Calculated properties

- amorphous HfO2 with 6.7 OH per nm², reaction butanal → C4H7O* + H* (as an enolate), 1.19 nm² cell, gas at 10 Pa: transition-state theory on r2SCAN+rVV10 (remark: this method missed its lab check on sticking probabilities; a by-product's leaving isn't counted; one patch of a glass that a learned potential made; the product can fall back, so it assumes a further step that takes 1 s) log10 of net reaction events per site per second at 150 °C, disregarding competing reactions -2.6, log10 of net reaction events per site per second at 250 °C, disregarding competing reactions -4.5, log10 of net reaction events per site per second at 350 °C, disregarding competing reactions -5.9, log10 of net reaction events per site per second at 450 °C, disregarding competing reactions -7.0
- amorphous SiO2 with 4.1 OH/nm², reaction [C2H3O2]* + Mo(C6H6)2 → [C2H3O2]Mo(C6H6)* + C6H6 at a full inhibitor layer of acetic acid (bound by AcOH + OH* → C2H3O2* + H2O; 3.4 per nm²), less one molecule per cell,, at a gas pressure of 10 Pa, in a 1.45 nm² simulation cell: transition-state theory on rev-vdW-DF2//r2SCAN+rVV10 (remark: not checked against measurements; a structure isn't fully relaxed; from a constrained structure, not a true saddle; one patch of a glass that a learned potential made; the slab has a lower form; with estimated vibrations) log10 of net reaction events per site per second at 150 °C, disregarding competing reactions -15.1, log10 of net reaction events per site per second at 250 °C, disregarding competing reactions -12.3, log10 of net reaction events per site per second at 350 °C, disregarding competing reactions -10.4
- bare Ru(0001) surface, reaction AlMe3 → AlMe2* + Me* (AlMe3 = trimethylaluminium) at a full inhibitor layer of bis(dimethylamino)dimethylsilane (bound by SiMe2(NMe2)2 → SiC6H17N2* + ½ H2; 1.9 per nm²), less one molecule per cell,, at a gas pressure of 10 Pa, in a 1.57 nm² simulation cell: transition-state theory on r2SCAN+rVV10 (remark: not checked against measurements; an unconfirmed saddle; the product can fall back, so it assumes a further step that takes 1 s; with estimated vibrations) log10 of net reaction events per site per second at 150 °C, disregarding competing reactions 4.4, log10 of net reaction events per site per second at 250 °C, disregarding competing reactions 3.9, log10 of net reaction events per site per second at 350 °C, disregarding competing reactions 3.4
- bare W(110), reaction [C4H10O3P]H* + Mo(NtBu)2(NMe2)2 → [C4H10O3P]Mo(NtBu)2(NMe2)* + HNMe2 (Mo(NtBu)2(NMe2)2 = bis(tert-butylimido)bis(dimethylamido)molybdenum) at a full inhibitor layer of butylphosphonic acid (bound by BuPO3H2 → PC4H10O3* + ½ H2; 5.4 per nm²), 1.48 nm² cell, gas at 10 Pa: transition-state theory on r2SCAN+rVV10 (remark: not checked against measurements; from a constrained structure, not a true saddle; the final products' energy is unknown; with estimated vibrations) log10 of net reaction events per site per second at 150 °C, disregarding competing reactions -62.2, log10 of net reaction events per site per second at 250 °C, disregarding competing reactions -51.6, log10 of net reaction events per site per second at 350 °C, disregarding competing reactions -44.4
- amorphous Al2O3 with 7.2 OH/nm², reaction C2F3O2* + H2 → CF3COOH + H* at a full inhibitor layer of CF3COOH (bound by CF3COOH + OH* → C2O2F3* + H2O; 3.6 per nm²), at a gas pressure of 10 Pa, in a 1.11 nm² simulation cell: transition-state theory on r2SCAN+rVV10 (remark: this method missed its lab check on layers' densities and losses; one patch of a glass that a learned potential made; the loss may only thin the layer; the slab has a lower form) log10 of net reaction events per site per second at 150 °C, disregarding competing reactions -19.7, log10 of net reaction events per site per second at 250 °C, disregarding competing reactions -15.4, log10 of net reaction events per site per second at 350 °C, disregarding competing reactions -12.5, log10 of net reaction events per site per second at 450 °C, disregarding competing reactions -10.4
- clean (100)-oriented TiN surface, reaction [C4H9O3P]H* + Ru(EtCp)2 → [C4H9O3P]Ru(EtCp)* + EtCpH (Ru(EtCp)2 = bis(ethylcyclopentadienyl)ruthenium) at a full inhibitor layer of butylphosphonic acid (bound by BuPO3H2 → PC4H10O3* + ½ H2; 5.6 per nm²), less one molecule per cell,, at a gas pressure of 10 Pa, in a 1.78 nm² simulation cell: transition-state theory on rev-vdW-DF2//r2SCAN+rVV10 (remark: not checked against measurements; from a constrained structure, not a true saddle; the final products' energy is unknown; with estimated vibrations) log10 of net reaction events per site per second at 150 °C, disregarding competing reactions -75.4, log10 of net reaction events per site per second at 250 °C, disregarding competing reactions -61.2, log10 of net reaction events per site per second at 350 °C, disregarding competing reactions -51.5
- a-Si3N4 surface bearing 4.3 NH2 groups and 4.3 NH groups per nm², reaction [C5H7O2]* + Ru(dmpd)2 → dmpd* + [C5H7O2]Ru(dmpd) (Ru(dmpd)2 = bis(2,4-dimethylpentadienyl)ruthenium) at a full inhibitor layer of acetylacetone (enol) (bound by Hacac + NH2* → C5H7O2* + NH3; 3.4 per nm²), at a gas pressure of 10 Pa, in a 1.16 nm² simulation cell: transition-state theory on HSE06-D3(BJ)//r2SCAN+rVV10 (remark: not checked against measurements; from a constrained structure, not a true saddle; its edge-sharing tetrahedra may be unusually reactive; one patch of a glass that a learned potential made; the final products' energy is unknown; the slab has a lower form; with estimated vibrations) log10 of net reaction events per site per second at 150 °C, disregarding competing reactions -91.6, log10 of net reaction events per site per second at 250 °C, disregarding competing reactions -74.5, log10 of net reaction events per site per second at 350 °C, disregarding competing reactions -62.9